Computed values

compound, symmetry, case, method, remark, result
"Ir(111), with a quarter layer of O in fcc hollows (2×2)", -, "surface Ir atom (bonded to 9 Ir, and to Cl of the adsorbate; 1.2 Å below the adsorbate-free surface's top heavy atom; one of 3 alike) beside reacted GeCl4 (split into ClGe (on Ir) and 3 × Cl (on Ir)), coverage 0.98 per nm²", r²SCAN ΔSCF on r²SCAN+rVV10 geometries, "its lab check passed, but had no case like this; other products may be lower", "binding energy of the Ir 4f7/2 photoemission line (zero at the Fermi level, calibrated using one measured line) 60.55 eV; Ir 4f7/2 chemical shift referenced to the substrate's own Ir 4f7/2 line -0.26 eV; initial-state Ir 4f7/2 chemical shift referenced to the substrate signal -0.31 eV; core-hole screening contribution to the Ir 4f7/2 BE shift relative to the substrate signal 0.05 eV"
bare Ru(0001), -, "reaction Ru(dmbd)(CO)3 → Ru(dmbd)(CO)3* (between the inhibitors; Ru(dmbd)(CO)3 = tricarbonyl(2,3-dimethylbutadiene)ruthenium) at a full inhibitor layer of pyridine (bound by pyridine → pyridine*; 2.5 per nm²), 1.57 nm² cell", rev-vdW-DF2//r²SCAN+rVV10, "not checked against measurements; the inhibitors move aside, over an unknown barrier; the top may be a constrained point on the way into the layer", ΔE_TS (vs. separated reactants) 1.19 eV; activation energy from the adsorbed state 1.80 eV
amorphous InGaZnO4 (cooled at 270 K/ps), -, "In atom (neighbours O at 2.02, 2.10, 2.12, 2.14 and 2.43 Å; nearest metal Zn at 2.89 Å; 2.45 Å from the defect) at an O vacancy (charge +2; the missing O was bonded to 2 In and 1 Zn; nearest metals Zn at 2.0 Å, In at 2.5 Å, In at 2.6 Å, Zn at 2.8 Å and Zn at 3.0 Å)", r²SCAN ΔSCF, "not checked against measurements; a learned potential made the glass; includes a lasting rearrangement of the glass; without the cell's charged background, about 0.2 eV higher per unit of positive charge", "In 3d chemical shift in binding energy, referenced to the average of all In sites in the defect-free film 0.17 eV"
β-Si3N4(0001) with 6.0 NH2 and 6.0 NH per nm², -, "band of the Mo-F stretch of F bonded to Mo (2 modes per cell) at the reacting site after the step N-MoF5* + N2H4 → N-MoF4(NHNH2)* + HF (earlier: MoF6 binds at N-H and loses F as HF; one surface proton had also moved), 1.5 nm² cell", GGA-PBEsol, the product may have lower forms, d_avg of the bonds involved in the stretching mode 1.944 angstrom
gas-phase reaction Co2(CO)8 → 2 Co(CO)4, -, -, r²SCAN+rVV10//PBE0-D3(BJ), not checked against measurements, dissociation enthalpy (T = 298 K) 126.7 kJ mol⁻¹
nitrogen-on-oxygen substitutional defect in amorphous indium-gallium-zinc oxide (In:Ga:Zn molar ratio of 1:2:1), -, "net defect charge 0, nitrogen forming bonds of 1.88 and 1.91 Å to gallium and 2.11 Å to indium", r²SCAN, a learned potential made the glass, net charge on that N (Bader partitioning) -1.19 e
gaseous W(OMe), -, name: methoxotungsten, ωB97M-V//ωB97X-D3(BJ), a ground state's spin is unsure, ground-state multiplicity 4
Sn3Ca, Pm-3m, crystal structure from r2SCAN, LAK, the lattice has imaginary phonons at 295 K in one or more functionals, ρλ at constant λ 18.2 ×10⁻¹⁶ Ω m²
gaseous InMe3(OMe2), -, name: (dimethyl ether)trimethylindium, ωB97M-V//ωB97X-D3(BJ), the ion is at best metastable, In 5p weight in the excess-electron MO of the fragmented anion 56 %; In 5s weight in the excess-electron MO of the fragmented anion 18 %; C 2p weight in the excess-electron MO of the fragmented anion 9 %; H 1s weight in the excess-electron MO of the fragmented anion 7 %; excess-electron orbital weight outside the occupied shells of the isolated atoms (dissociated anion) 7 %; r.m.s. radius of the captured electron's orbital in the anion after dissociation 2.4 angstrom
polar orthorhombic Hf0.5Zr0.5O2 with Ce substituting for 6.25% of the cations, -, "lattice-matched to the polar phase's (111) plane under -3% biaxial strain, own minimum-energy orientation, cation disorder from a single Hf15Zr15Ce2O64 SQS", GGA-PBEsol, not checked against measurements, theoretical energy band gap (counting any defect levels) 2.21 eV
the gas-phase dissociation CuHF → CuH + F, -, -, PBE0-D3(BJ)//ωB97X-D3(BJ), not checked against measurements, 0 K bond dissociation energy 3.32 eV
the Σ37 (610)[001] symmetric tilt grain boundary in fcc Au, -, -, GGA-PBEsol, the same calculation in r2SCAN missed its lab check; a lower structure may exist, grain boundary formation energy 0.535 J m⁻²
Pd on W's site in free-standing monolayer 2H-WS2, -, -, r²SCAN+rVV10, -, favoured charge state q for E_F in the middle of the gap 0.00 e
clean Mo(110) surface, -, "C atom (bonded to H and 2 C, and to Mo of the surface; C-C 1.43 to 1.46 Å, C-surface Mo 2.21 Å; one of 3 alike) of intact adsorbed benzene, adsorption density 0.89 nm⁻²", r²SCAN+rVV10, -, "carbon–hydrogen bond length 1.08 angstrom; height along the surface normal, measured from the adsorbate-free slab's topmost heavy atom 2.3 angstrom"
fourth intermediate in the aqueous cleavage of the Si-N bond of SiF3-NHSiH3 (a cluster model of silicon nitride) by acetic acid, -, "3 further explicit waters, etchant at 1 mol/L, associative path; at this point: adduct", ωB97M-V/SMD//B3LYP-D4, -, Wiberg index of the scissile Si–N bond to the leaving group 0.44; charge of the central Si in Knizia's intrinsic atomic orbital scheme 1.93 e; intrinsic atomic orbital (IAO) charge of the departing nitrogen -0.93 e
rock-salt TiC, Fm-3m, Hf on Ti's site, GGA-PBEsol, not checked against measurements, "V_rel 5.1 Å^3; slope of the defect formation energy versus biaxial strain in the (001) plane (tensile positive) -132 meV/%; ∂E_form/∂ε for [100] uniaxial loading with free lateral relaxation, tensile strain positive -54 meV/%"
gas-phase reaction GeH3(OiPr) → GeH4 + Me2CO, -, -, CCSD(T)//PBE0-D3(BJ), not checked against measurements, "ΔH‡ (298 K), one step 262.8 kJ mol⁻¹"
aluminum nitride, P6_3mc, "Se substituting for N at an IDB*-type inversion domain boundary on (10-10), q = +1", r²SCAN, -, "selenium Bader net charge at the nearest site to the fault plane -1.69 e; shortest interatomic distance from Se at the site adjacent to the fault plane (closest site) 2.247 angstrom; Q_Bader(Se), far from the fault -1.69 e; nearest-neighbor distance of Se far from the fault 2.27 angstrom"
"C(ads) on the (Al,Ni)-terminated (110) face of NiAl", -, "C at 1.4 at./nm², strongest binding site", rev-vdW-DF2, -, "lowest of the three vibrational frequencies of C (host atoms fixed) 337 1/cm; C vibrational frequency (second highest of three modes, frozen lattice) 546 1/cm; highest of the three vibrational frequencies of C (host atoms fixed) 766 1/cm"
ordered Sc0.125Al0.875N, Cm, "interstitial zinc atom, chemically ordered alloy", r²SCAN with HSE06 band edges, a lower state may be missing; the host's gap may be too narrow, (+2/0) defect level above the top of the valence band 3.75 eV; (+2/0) defect level below the bottom of the conduction band 1.60 eV
the aqueous equilibrium [MoO2(C2O4)(OH)(H2O)]⁻ ⇌ [MoO3(C2O4)]²⁻ + H2O + H⁺, -, "ligand, in any protonation state: oxalate", PBE0-D3(BJ)/SMD//B3LYP-D4 with no outer waters and a literature proton hydration energy, the same calculation in ωB97M-V/SMD missed its lab check; the method's mean absolute error on like measurements is 4.1 log units, acid dissociation exponent at 25 °C 4.2
gas-phase reaction GeCl4 + H2O → GeCl3(OH) + HCl, -, -, r²SCAN-D4//PBE0-D3(BJ), not checked against measurements, "molar enthalpy of reaction, Δ_rH_m, at 298 K 22.8 kJ mol⁻¹"
wet-etch step in which aqueous HF2⁻ cleaves SiH3-Br at the Si-Br bond, -, "explicit solvation by 3 further H2O, 1 mol dm⁻³ etchant, by an associative mechanism", ωB97M-V/SMD//B3LYP-D4, "this method missed its lab check; no saddle was found, so a constrained structure stands in for it", electronic energy of the Si–F bond-forming first transition state with respect to the separated reactants -17.6 kJ mol⁻¹; electronic energy of the second transition state (Si–Br bond breaking) with respect to the isolated reactants -62.3 kJ mol⁻¹
the gas-phase dissociative ionization e⁻ + Ga(C5Me5) → Ga + C5Me5⁺ + 2 e⁻, -, -, r²SCAN-D4//ωB97X-D3(BJ), not checked against measurements, thermochemical reaction threshold ΔE(0 K) 9.88 eV